Simulation summary

Fr4MnCl6 in P4/m
functional: r2SCAN+U+rVV10
compression modulus: 19 GPa

La₇As₈ in P1̄
functional: r2SCAN+rVV10
magnetization M: 0.00 μB/atom

Cs₂InSbCl₆ in Fm3̄m
functional: HSEsol
theoretical smallest direct band-gap energy Eg,dir: 0.90 eV
theoretical fundamental gap including spin–orbit effects: 0.52 eV
crystal density: 3.47 g/cm³
energy relative to the most stable decomposition products: 131 meV atom⁻¹

Ti4Mn3Al in P4/mmm
functional: r2SCAN meta-GGA
E_form: -0.22 eV atom⁻¹

YBiO₄ in P2₁/c
functional: r2SCAN meta-GGA
compression modulus: 158 GPa

CuRu₂OI₆ in P2/c
functional: r2SCAN+rVV10
remark: the magnetic order is undecided
magnetization M: 0.08 μB/atom

BaGa₂GeTe₅ in P1̄
functional: r2SCAN+rVV10
E_form: -0.71 eV atom⁻¹

LiSi₃N₄ in Pbcn
functional: r2SCAN meta-GGA
magnetization M: 0.00 μB/atom

Mn₂Fe₂Co in R3m
functional: r2SCAN meta-GGA
crystal density: 7.34 g/cm³
energy relative to the most stable decomposition products: 162 meV atom⁻¹
cohesion energy: 4.08 eV atom⁻¹
DOS(EF): 0.41 per eV per atom

CuNiHfO₄ in P4/nmm
functional: r2SCAN+U
crystal density: 7.80 g/cm³
energy relative to the most stable decomposition products: 248 meV atom⁻¹
DOS(EF): 0.10 per eV per atom

V₃MoO₆ in R3
functional: r2SCAN+U, by a search for non-collinear orders
total magnetization from a noncollinear calculation: 0.00 μB per formula unit

TiNbFe₄Sn₂ in P4/mmm
functional: r2SCAN meta-GGA
largest site-resolved magnetic moment: 2.15 Bohr magnetons
μ_0M_s: 0.00 T
abs(P(EF)): 0.00 %

Nd₂Zr₃N₃ in P3m1
functional: r2SCAN meta-GGA
E_form: -1.35 eV atom⁻¹

CuAl2SbO6 in P-1
functional: r2SCAN+rVV10
theoretical smallest direct band-gap energy Eg,dir: 0.89 eV

Co3RhSi2 in R-3m
functional: r2SCAN meta-GGA
cell volume per atom: 11.8 Å^3/atom

ZnAl₂GeSe₆ in Pna2₁
functional: r2SCAN+rVV10
E_form: -0.75 eV atom⁻¹